Calculated properties

Cs2Cu3Au3S4 (Cm, #8) by r2SCAN+rVV10 → energy of formation -0.47 eV/atom